Computed values

According to DFT (PBEsol), a Br atom occupying a Te lattice site in rhombohedral PbSnSeTe (#160) (sublattice concentration 1/7) (remark: doubtful) has a ΔE_sub of -0.6 eV.
At the MS2 level, a Hf atom occupying a Si lattice site in B2 SiRu (sublattice concentration 1/16) (remark: doubtful: it includes the strain energy of another functional's geometry) shows a ΔE_sub of -0.2 eV.
At the DFT (PBEsol) level, a F atom occupying an O lattice site in α-quartz GeO2 (#152) (sublattice concentration 1/18) (remark: doubtful) shows a ΔE_sub of 1.3 eV.
According to DFT (PBEsol), Zn substituting for Ga in MnGa4 (R-3m) (1 in 24) has a ΔE_sub of 0.1 eV.
According to DFT (PBEsol), Co substituting for Li (site 1 of 2) in Li2TaNbO6 (R3) (1 in 8) has a ΔE_sub of 3.9 eV.
At the DFT (r2SCAN) level, a Ga atom occupying a Zn lattice site (next to 1 S and 3 Te) in monoclinic Mg2Zn4S3Te3 (#8) (sublattice concentration 1/12) shows a ΔE_sub of 1.5 eV.
At the DFT (PBEsol) level, a Ga atom occupying a Mn lattice site in rhodochrosite (MnCO3) (sublattice concentration 1/8) shows a ΔE_sub of 1.3 eV.
According to r2SCAN+D3(BJ)-ATM, a P atom occupying an O lattice site in lithium niobite (LiNbO2) (sublattice concentration 1/16) has a ΔE_sub of 6.5 eV.
At the PET-OMat-S (machine-learned potential) level, a P atom occupying a Ge lattice site (site 1 of 4) in trigonal GeSi2 (#156) (sublattice concentration 1/12) shows a ΔE_sub of 0.1 eV.
According to DFT (r2SCAN), a B atom occupying a C lattice site (site 1 of 3) in trigonal Ge2Si3C3Sn2 (#156) (sublattice concentration 1/9) (remark: doubtful: it includes the strain energy of another functional's geometry) has a ΔE_sub of -0.5 eV.
At the DFT (PBEsol) level, a Bi atom occupying a Ge lattice site in monoclinic GeSi2O6 (#5) (sublattice concentration 1/4) shows a ΔE_sub of 3.7 eV.
According to rVV10, O at a substitutional site (site 1 of 2) in graphite (C) (#194) (sublattice concentration 1/36) has a ΔE_sub of 2.9 eV.
At the DFT (PBE) level, a P atom occupying a C lattice site (next to 6 Nb) in trigonal HfNbAlC (#164) (sublattice concentration 1/8) shows a ΔE_sub of 0.9 eV.
According to DFT (r2SCAN), Al substituting for Si in chalcopyrite ZnSiAs2 (I-42d) (1 in 8) has a ΔE_sub of -0.1 eV.
According to MACE-MPA-0 (machine-learned potential), Cl substituting for P in LiFeP (P4/nmm) (1 in 8) has a ΔE_sub of 1.5 eV.
According to rSCAN, As substituting for S (next to 3 Cr) in WCrS2Se2 (P3m1) (1 in 8) (remark: doubtful: it includes the strain energy of another functional's geometry) has a ΔE_sub of 1.4 eV.
At the DFT (PBEsol) level, an Au atom occupying a Pt lattice site in half-Heusler ScPtSb (sublattice concentration 1/8) shows a ΔE_sub of 1.9 eV.
At the DFT (PBE) level, a Mg atom occupying a Zn lattice site in trigonal ZnAl2 (#164) (-3% equibiaxial strain in (0001) ∥ cubic {111}, replacing 1 in every 9) shows a ΔE_sub of 0.0 eV.
According to vdW-DF-C09, a Cl atom occupying a S lattice site (site 2 of 3) in monoclinic Ti5S8 (#12) (sublattice concentration 1/16) (remark: doubtful: it includes the strain energy of another functional's geometry) has a ΔE_sub of 0.1 eV.
According to SCAN, Bi substituting for Te in PtSTe (P3m1) (1 in 9) (remark: doubtful: it includes the strain energy of another functional's geometry) has a ΔE_sub of 0.1 eV.
At the PET-OMat-S (machine-learned potential) level, a Bi atom occupying a Ca lattice site in orthorhombic CsCaCl3 (#65) ((110) biaxial strain ε_∥ = -1.5% (ordered-cell indexing), 1 of 6 sublattice sites) shows a ΔE_sub of 5.9 eV.
At the DFT (r2SCAN) level, a Zr atom occupying a Sr lattice site in orthorhombic SrAg2 (#74) (sublattice concentration 1/8) shows a ΔE_sub of 2.2 eV.
At the DFT (PBEsol) level, Ge substituting for Ga in CuGaS2 (R-3m) (1 in 7) shows a ΔE_sub of 0.4 eV.
At the DFT (PBEsol) level, Cd substituting for Sn (next to 14 Li) in Li7Sn2 (Cmmm) (1 in 8) shows a ΔE_sub of 1.5 eV.
At the PET-OMAD-S (machine-learned potential) level, a P atom occupying a Ge lattice site in tetragonal Si2GeSn (#115) (sublattice concentration 1/8) shows a ΔE_sub of 0.3 eV.
At the DFT (LDA) level, an In atom occupying a Ge lattice site (site 2 of 2) in trigonal ScGe2SbTe5 (#156) (sublattice concentration 1/8) (remark: doubtful: it includes the strain energy of another functional's geometry) shows a ΔE_sub of -0.2 eV.
According to PW91, an Al atom occupying a Zn lattice site in cubic perovskite RbZnF3 (#221) (sublattice concentration 1/8) has a ΔE_sub of -1.7 eV.
At the PET-OMAD-S (machine-learned potential) level, a Zn atom occupying an Al lattice site in cubic Mo6PtAl (#200) (sublattice concentration 1/4) shows a ΔE_sub of 1.1 eV.
At the DFT (LDA) level, La substituting for Y in YAlO3 (Imma) (1 in 8) (remark: doubtful: it includes the strain energy of another functional's geometry) shows a ΔE_sub of 0.3 eV.
According to PBE+D3(BJ), a Se atom occupying a S lattice site in 2H-TaS2 (sublattice concentration 1/16) has a ΔE_sub of 0.5 eV.
According to DFT (PBE), Zr substituting for Hf (next to 6 N) in Hf3TaC2N2 (R-3m) (1 in 12) has a ΔE_sub of 0.0 eV.
At the r2SCAN+rVV10 level, Bi substituting for Se (next to 2 Ge and 1 Sn) in SnGe3SSe3 (Pm) (1 in 12) (remark: doubtful: it includes the strain energy of another functional's geometry) shows a ΔE_sub of 1.9 eV.